First-principles data

Formula  System  Functional  Remark  Result
clean silicon (001) surface with a 2×1 reconstruction  neutral S atom on Si's site, 2.36 nm² cell  r2SCAN+rVV10  the reference's carrier lies at the surface, so it depends on that one's depth  mean bond distance from S in the top atomic layer to neighbouring host atoms 2.34 Å; average bond length between S in the second atomic layer and its host neighbors 2.40 Å; mean nearest-neighbour S–host distance in the ninth atomic layer 2.35 Å
H-covered GaP(001), 2×2 reconstructed  neutral S atom on P's site, one H on each dimer, 1.18 nm² cell  r2SCAN+rVV10  includes a rearrangement of the surface  mean length of the S atom's bonds to the host (in the top atomic layer (a covered site)) 2.42 Å; mean length of the S atom's bonds to the host (in the top atomic layer (a threefold site next to one anion)) 2.28 Å; average bond distance ⟨r⟩ to the surrounding host atoms for S in the third atomic plane 2.34 Å; average bond length between S and its host neighbors in the fifth atomic layer 2.44 Å